Calculated properties

ZnNSe3 (C2/m), at 4.5 GPa by LDA → density of states within about 0.2 eV of the Fermi level 0.244 states/eV per atom
FePd3Co3Al (P-4m2) by PBE → density of states within about 0.2 eV of the Fermi level 0.887 states/eV per atom, spin polarisation near the Fermi level -57.16 %, largest spin moment on one atom 3.033 μB
AlTaSe4 (P-6m2) by r2SCAN+D3(BJ) → density of states within about 0.2 eV of the Fermi level 0.973 states/eV per atom
AgNi4In (P-6m2) by PBE (remark: doubtful) → density of states within about 0.2 eV of the Fermi level 0.840 states/eV per atom
TaMoN2 (P-6m2), at 2 GPa by BLYP → density of states within about 0.2 eV of the Fermi level 0.449 states/eV per atom
ordered Hf0.25Zr0.25Ti0.5Si (Pm) by LDA → density of states within about 0.2 eV of the Fermi level 0.305 states/eV per atom
GeSi3C3Sn (P3m1), at 4.5 GPa by optB86b-vdW → density of states within about 0.2 eV of the Fermi level 0.226 states/eV per atom
CuZnO2 (P3m1) by rSCAN → density of states within about 0.2 eV of the Fermi level 0.605 states/eV per atom, mean Fermi velocity 2.343 10⁵ m/s
L12 TaCo3 (Pm-3m), -1.5% biaxial strain in the (110) plane by PBEsol → density of states within about 0.2 eV of the Fermi level 0.940 states/eV per atom, mean Fermi velocity 2.642 10⁵ m/s, energy relative to the unstrained cell 9.727 meV/atom, mean in-plane stress, positive in tension -8.847 GPa
RuIr (P-6m2), -3.6% biaxial strain in the (0001) plane, other dimensions held by TPSS → density of states within about 0.2 eV of the Fermi level 0.915 states/eV per atom, mean Fermi velocity 5.583 10⁵ m/s
ordered Hf0.25Zr0.25Ti0.5N (Pmmm) by PBE → density of states within about 0.2 eV of the Fermi level 0.415 states/eV per atom
ordered Hf0.4Zr0.6N (C2/m), +1.2% biaxial strain in the (010) plane by PBEsol → density of states within about 0.2 eV of the Fermi level 0.324 states/eV per atom, energy relative to the unstrained cell 5.142 meV/atom, mean in-plane stress, positive in tension 6.003 GPa
ZnSnBi2 (R3m), +4.5% shear strain between [11-20] and [0001] by PBEsol → density of states within about 0.2 eV of the Fermi level 0.163 states/eV per atom, mean Fermi velocity 5.914 10⁵ m/s, energy relative to the unstrained cell 2.364 meV/atom, shear stress 0.499 GPa
Fe7Pt (Cmmm) by PBE → density of states within about 0.2 eV of the Fermi level 0.617 states/eV per atom, spin polarisation near the Fermi level -15.91 %, largest spin moment on one atom 2.632 μB
Cu2MnSnO4 (I-42m) by PBE+U (remark: doubtful) → density of states within about 0.2 eV of the Fermi level 0.159 states/eV per atom, spin polarisation near the Fermi level 62.06 %
TiPtSe2Te2 (P-3m1), at 3 GPa by PBEsol → density of states within about 0.2 eV of the Fermi level 0.627 states/eV per atom, largest spin moment on one atom 0.000 μB
C15 TaV2, +0.8% uniaxial strain along [111] by PBEsol → density of states within about 0.2 eV of the Fermi level 1.290 states/eV per atom, energy relative to the unstrained cell 0.194 meV/atom, uniaxial stress, positive in tension 0.752 GPa
V2NbTa2C5 (Immm) by PBE → density of states within about 0.2 eV of the Fermi level 0.463 states/eV per atom
PtInAl (F-43m), +2.4% biaxial strain in the (001) plane by PBE → density of states within about 0.2 eV of the Fermi level 0.398 states/eV per atom, mean Fermi velocity 10.48 10⁵ m/s, energy relative to the unstrained cell 8.791 meV/atom, mean in-plane stress, positive in tension 2.944 GPa
niobium(IV) selenide, ultrathin sheet, +1% uniaxial strain in its plane, at right angles to a shortest lattice vector by PBE → density of states within about 0.2 eV of the Fermi level 0.914 states/eV per atom, energy relative to the unstrained cell 0.781 meV/atom, uniaxial stress, positive in tension 0.773 N/m
LiFeS2 (P-3m1), +3.6% shear strain between [0001] and [1-100] by LDA → density of states within about 0.2 eV of the Fermi level 0.887 states/eV per atom, mean Fermi velocity 1.422 10⁵ m/s, spin polarisation near the Fermi level -77.54 %, largest spin moment on one atom 0.851 μB, energy relative to the unstrained cell 2.601 meV/atom, shear stress 1.710 GPa
ZrW3C4 (R-3m) by r2SCAN → density of states within about 0.2 eV of the Fermi level 0.401 states/eV per atom, shear modulus (Hill average) 186.8 GPa, Young's modulus (Hill average) 473.6 GPa, elastic constant C11 569.5 GPa, elastic constant C12 200.3 GPa, elastic constant C13 246.7 GPa
LiIn (R-3m) by LDA → density of states within about 0.2 eV of the Fermi level 0.436 states/eV per atom, mean Fermi velocity 9.281 10⁵ m/s, energy relative to the Fd-3m structure 119.5 meV/atom
InBeP (P4/nmm) by WC → density of states within about 0.2 eV of the Fermi level 0.214 states/eV per atom
ZrNb3C4 (R-3m) by optB88-vdW → density of states within about 0.2 eV of the Fermi level 0.325 states/eV per atom
ordered Hf0.5Zr0.5WP2 (Pmm2), -0.75% biaxial strain in the (010) plane by SCAN (remark: doubtful) → density of states within about 0.2 eV of the Fermi level 0.116 states/eV per atom
Ag5CuSn2 (Pmm2), -2% biaxial strain in the (100) plane by PBE (remark: doubtful) → density of states within about 0.2 eV of the Fermi level 0.242 states/eV per atom
ordered Hf0.5Ti0.5N (P-6m2) by LDA → density of states within about 0.2 eV of the Fermi level 0.259 states/eV per atom
PdPtSi2 (Pmc2_1) by RPBE → density of states within about 0.2 eV of the Fermi level 0.255 states/eV per atom
SnHgSe2 (R-3m) by r2SCAN → density of states within about 0.2 eV of the Fermi level 0.355 states/eV per atom, mean Fermi velocity 6.768 10⁵ m/s
Ga3Ge2 (P4/mbm) by r2SCAN → density of states within about 0.2 eV of the Fermi level 0.446 states/eV per atom
Zr3Mo3Si2 (R32), +2% biaxial strain in the (0001) plane, other dimensions held by PBEsol → density of states within about 0.2 eV of the Fermi level 1.071 states/eV per atom, energy relative to the unstrained cell 15.18 meV/atom, mean in-plane stress, positive in tension 7.184 GPa